Computed values

According to RPBE//rev-vdW-DF2, the reaction Si3H8* → SiH3SiH2* + SiH3* on Si-terminated PtSi(011) (axes b < a < c) precovered with 5.1 F per nm² (cell cross-section 1.58 nm^2) (remark: the barrier may be too high, as the path starts above the reactants' lowest state; the surface itself rearranges; the layer rearranges into a higher form than its reference, and a lower one may exist) has an E$_{a}$,rev (from separately adsorbed products) of 3.51 eV and a transition-state energy relative to the gas-phase reactant of 4.05 eV.
According to rev-vdW-DF2, H$_{2}$* + Cl* → HCl* + H* at the (100) facet of CoSi terminated by both Co and Si, with 8.5 Cl per nm² already preadsorbed (cell cross-section 1.17 nm^2) (remark: this method missed its lab check on clean surfaces' barriers; the surface itself rearranges; the barrier may be too high, as the path starts above the reactants' lowest state) has an E$_{a}$,rev (from separately adsorbed products) of 1.24 eV.
According to RPBE//rev-vdW-DF2, the surface reaction CH$_{3}$CH$_{2}$I_ads → CH$_{2}$CH$_{2}$I_ads + H_ads on Mo(110) with 5.3 × 10¹⁴ cm⁻² of preadsorbed Br (cell cross-section 1.12 nm^2) (remark: the layer rearranges into a higher form than its reference, and a lower one may exist; an adsorbed state may be short-lived; the saddle is mainly another motion than the bond's breaking; further bonds break past the saddle; the top lies below the separated reactants or products) has an E$_{a}$,rev (from separately adsorbed products) of -0.17 eV.
At the optB88-vdW//rev-vdW-DF2 level, the reaction HCl* → Cl* + H* on Si-terminated CoSi2(111) precovered with 5.4 N per nm² (1.12 nm² cell) (remark: the same calculation in rev-vdW-DF2 missed its lab check on clean surfaces' barriers; the surface itself rearranges; the layer rearranges into a lower form than its reference; counts from the reactant's rearranged layer; may include a further rebuilding of the surface; the layer is metastable) shows an E$_{a}$,rev (from separately adsorbed products) of 1.25 eV.
According to optB88-vdW//rev-vdW-DF2, the reaction HCHO* → CH2* + O* on Ru(0001) precovered with 5.9 C2H5 per nm² (1.02 nm² cell) (remark: the same calculation in rev-vdW-DF2 missed its lab check on clean surfaces' barriers; the layer rearranges into a higher form than its reference, and a lower one may exist) has an E$_{a}$,rev (from separately adsorbed products) of 1.81 eV.
At the optB88-vdW//rev-vdW-DF2 level, adsorbed SiH$_{2}$I$_{2}$ → adsorbed SiHI$_{2}$ + adsorbed H on Ni/Si-terminated NiSi(111) bearing 0.6 iPr-dad ligands per nm² (1.54 nm² cell, iPr-dad: 1,4-diisopropyl-1,4-diazabutadiene) (remark: the same calculation in rev-vdW-DF2 missed its lab check on clean surfaces' barriers; a lower path, on which other bonds change too, may exist; further bonds break past the saddle) shows an E$_{a}$,rev (from separately adsorbed products) of 1.44 eV and a transition-state energy relative to the gas-phase reactant of -0.72 eV.
At the rev-vdW-DF2 level, H elimination from adsorbed CNH to adsorbed CN on Si-terminated IrSi(011) (lattice axes b < a < c) carrying 15.3 preadsorbed Si/nm² (cell cross-section 1.57 nm^2) (remark: this method missed its lab check on clean surfaces' barriers; the surface itself rearranges; the barrier may be far too high, as the path may not begin at the reactant's lowest pose; the layer is metastable) shows an E$_{a}$,rev (from separately adsorbed products) of 1.47 eV.
At the rev-vdW-DF2 level, the reaction Rh(CH3C(O)CHC(CH2)O)(acac)2* → Rh(acac)2* + CH3C(O)CHC(CH2)O* on Rh(111) precovered with 23.5 B per nm² (1.57 nm² cell, acac: acetylacetonate) (remark: this method missed its lab check on clean surfaces' barriers; the surface itself rearranges; the layer rearranges into a higher form than its reference, and a lower one may exist; the layer has a lower arrangement that the search missed; counts from the reactant's rearranged layer; the search may have missed a lower arrangement of the layer) shows an E$_{a}$,rev (from separately adsorbed products) of 3.62 eV.
At the rev-vdW-DF2 level, TaF$_{5}$(a) → TaF$_{4}$(a) + F(a) on Al-terminated Al$_{3}$Ta(110) predosed to a coverage of 2.9 I atoms/nm² (cell cross-section 1.4 nm^2) (remark: this method missed its lab check on clean surfaces' barriers) shows an E$_{a}$,rev (from separately adsorbed products) of 0.20 eV, a transition-state energy relative to the gas-phase reactant of -2.01 eV and an E$_{TS}$(covered) − E$_{TS}$(clean), both relative to the gas phase of 0.10 eV.
At the RPBE//rev-vdW-DF2 level, the reaction AlH(CH3)2* → AlH(CH3)* + CH3* on Al/Sc-terminated Al3Sc(111) precovered with 2.5 (MeCp) per nm² (cell cross-section 2.03 nm^2) (remark: the surface itself rearranges; may include a further rebuilding of the surface) shows an E$_{a}$,rev (from separately adsorbed products) of 0.62 eV and a transition-state energy relative to the gas-phase reactant of 0.59 eV.
At the rev-vdW-DF2 level, the reaction SiH3CH3* → CH3* + SiH3* on Si-terminated Mo3Si(110) precovered with 7.4 CH3 per nm² (1.35 nm² cell) (remark: this method missed its lab check on clean surfaces' barriers; the layer rearranges into a lower form than its reference; the layer has a lower arrangement that the search missed; the layer rearranges into a higher form than its reference, and a lower one may exist) shows an E$_{a}$,rev (from separately adsorbed products) of 0.29 eV.
According to optB88-vdW//rev-vdW-DF2, Si$_{3}$H$_{8}$* → SiH$_{3}$SiH$_{2}$SiH$_{2}$* + H* over Si-terminated NbSi$_{2}$(10$\bar{1}$2) in the presence of 7.8 CH$_{3}$O per nm² (cell cross-section 1.53 nm^2) (remark: the same calculation in rev-vdW-DF2 missed its lab check on clean surfaces' barriers; the surface itself rearranges; the layer rearranges into a higher form than its reference, and a lower one may exist; the barrier may be too high, as the path starts above the reactants' lowest state) has an E$_{a}$,rev (from separately adsorbed products) of 1.36 eV.
According to rev-vdW-DF2, the reaction O$_{2}$* → 2 O* on Ir(111) precovered with 2.5 Me-amd per nm² (1.61 nm² cell, Me-amd: N,N'-dimethylacetamidinate) (remark: this method missed its lab check on clean surfaces' barriers) has an E$_{a}$,rev (from separately adsorbed products) of 2.18 eV.
According to RPBE//rev-vdW-DF2, Si$_{3}$H$_{8}$(a) → SiH$_{3}$SiHSiH$_{3}$(a) + H(a) on Si-terminated NiSi$_{2}$(111) predosed to a coverage of 8.7 Cl atoms/nm² (cell cross-section 1.15 nm^2) (remark: the surface itself rearranges) has an E$_{a}$,rev (from separately adsorbed products) of 0.92 eV, a transition-state energy relative to the gas-phase reactant of 2.91 eV and an E$_{TS}$(covered) − E$_{TS}$(clean), both relative to the gas phase of 2.01 eV.
At the r2SCAN+rVV10//rev-vdW-DF2 level, the decomposition of SiH$_{3}$Cl* to SiH$_{2}$Cl* + H* over silicon-terminated tetragonal MoSi$_{2}$(112) with preadsorbed molybdenum (19.4 atoms/nm²) (cell cross-section 1.24 nm^2) (remark: the same calculation in rev-vdW-DF2 missed its lab check on clean surfaces' barriers; an adsorbed state may be short-lived; the path may rise further; only an estimate, as no saddle converged) shows an E$_{a}$,rev (from separately adsorbed products) of 2.79 eV.